First-principles data

| formula | space group | case | expt. | functional | remark | net magnetic moment [μB per atom] |
|---|---|---|---|---|---|---|
| Ti2CoCu | P4/mmm | +4.5% shear strain between [100] and [001] | - | BLYP | doubtful | 0.03 |
| Fe3Co2Ni | P-3m1, #164 | - | - | GGA-PBE | - | 2.11 |
| Ni2AlAsO6 | Cmcm, #63 | - | - | r²SCAN | - | 0.00 |
| manganese ferrite | F-43m, #216 | at the lattice parameters of MnAl2O4 | unstrained MnFe2O4 (spinel, Fd-3m): saturation moment per atom 0.657 μB (0 K) | GGA-PBEsol | - | 0.29 |
| CrWFe2Ga4Ge4 | I-42m, #121 | - | - | GGA-PBE | - | 0.42 |
| Ta2CrN3 | P-62m, #189 | at 6 gigapascals | - | GGA-PBEsol | - | 0.24 |
| NbMnPb2Si2 | C2/m, #12 | - | - | GGA-PBE | - | 0.56 |
| HfTi2VO8 | P-4m2, #115 | - | - | WC | - | 0.08 |